Simulation summary

r2SCAN gives Lu<sub>3</sub>MgN in Pm-3m, No. 221 a mass per unit volume of 8.87 g/cm^3, a ΔE vs. competing phases of 33 meV/atom, an energy of cohesion of 4.71 eV atom⁻¹ and a N(E<sub>F</sub>) of 0.70 per eV per atom.
PBEsol predicts that Li<sub>2</sub>MgTiCu<sub>2</sub>Ga<sub>2</sub> in P-4m2, No. 115 has a mass per unit volume of 5.42 g/cm^3, a ΔE vs. competing phases of 54 meV/atom and a N(E<sub>F</sub>) of 0.22 per eV per atom.
r2SCAN gives Y3MnC4 in Immm, No. 71 a mass per unit volume of 5.47 g/cm^3, a ΔE vs. competing phases of 94 meV/atom, an energy of cohesion of 6.11 eV atom⁻¹ and a N(E<sub>F</sub>) of 0.40 per eV per atom.
r²SCAN+rVV10 predicts that LiBiS2 in Pnnm has a mass per unit volume of 5.38 g/cm^3 and an energy of cohesion of 3.38 eV atom⁻¹.
r2SCAN predicts that NbGe6 in C2 has a mass per unit volume of 6.06 g/cm^3, a ΔE vs. competing phases of 136 meV/atom, an energy of cohesion of 4.25 eV atom⁻¹ and a N(E<sub>F</sub>) of 0.24 per eV per atom.
r2SCAN predicts that ScMo in Pm-3m, No. 221 has a mass per unit volume of 6.23 g/cm^3, an energy of cohesion of 4.40 eV atom⁻¹ and a N(E<sub>F</sub>) of 1.416 per eV per atom.
r2SCAN predicts that VMn<sub>2</sub>Co<sub>3</sub>B<sub>3</sub> in Pmma, No. 51 has a mass per unit volume of 7.31 g/cm^3, an energy of cohesion of 5.29 eV atom⁻¹ and a N(E<sub>F</sub>) of 0.379 per eV per atom.
r2SCAN gives Y<sub>3</sub>Ge in P2<sub>1</sub>/m, No. 11 a mass per unit volume of 5.11 g/cm^3, an energy of cohesion of 4.52 eV atom⁻¹ and a N(E<sub>F</sub>) of 0.43 per eV per atom.
r²SCAN+rVV10 predicts that Mg<sub>5</sub>CrAs<sub>4</sub> in I2<sub>1</sub>2<sub>1</sub>2<sub>1</sub>, No. 24 has a mass per unit volume of 3.42 g/cm^3, a ΔE vs. competing phases of 95 meV/atom, an energy of cohesion of 3.12 eV atom⁻¹ and a N(E<sub>F</sub>) of 0.22 per eV per atom.
r²SCAN+rVV10 predicts that Pb<sub>5</sub>Ti<sub>6</sub>SnO<sub>18</sub> in C2/m, No. 12 has a mass per unit volume of 6.67 g/cm^3, a ΔE vs. competing phases of 28 meV/atom and an energy of cohesion of 5.90 eV atom⁻¹.
r2SCAN gives MgFe2O4 in R-3m a mass per unit volume of 4.23 g/cm^3, a ΔE vs. competing phases of 97 meV/atom and an energy of cohesion of 5.18 eV atom⁻¹. As measured, MgFe2O4 (cubic, Fd-3m) has a density of 4.52 g/cm³.
r²SCAN+rVV10 predicts that Cr<sub>2</sub>RuSb<sub>6</sub> in Pmn2<sub>1</sub>, No. 31 has a mass per unit volume of 7.72 g/cm^3, a ΔE vs. competing phases of 13 meV/atom, an energy of cohesion of 3.59 eV atom⁻¹ and a N(E<sub>F</sub>) of 0.17 per eV per atom.
r²SCAN+rVV10 gives CoO(OH) (cobalt oxyhydroxide) in Pnma, No. 62 a mass per unit volume of 5.36 g/cm^3, a ΔE vs. competing phases of -35 meV/atom and an energy of cohesion of 4.56 eV atom⁻¹. Experimentally, CoO(OH) (R-3m) has a density of 4.72 g/cm³.
r²SCAN+U predicts that MnTiF<sub>6</sub> (manganese hexafluorotitanate) in R-3, No. 148 has a mass per unit volume of 3.21 g/cm^3 and a ΔE vs. competing phases of -68 meV/atom. In experiments on MnTiF6 (VF3 type, R-3c), the density is 3.09 g/cm³ (powder, X-ray density).
r2SCAN predicts that PaUOs<sub>4</sub> in F-43m, No. 216 has a mass per unit volume of 19.07 g/cm^3, a ΔE vs. competing phases of 64 meV/atom, an energy of cohesion of 7.60 eV atom⁻¹ and a N(E<sub>F</sub>) of 1.34 per eV per atom.
r²SCAN+rVV10 predicts that Bi<sub>6</sub>Sb<sub>4</sub>Se<sub>15</sub> in P-3, No. 147 (treated as non-magnetic) has a mass per unit volume of 6.20 g/cm^3, an energy of cohesion of 3.00 eV atom⁻¹ and a N(E<sub>F</sub>) of 0.017 per eV per atom.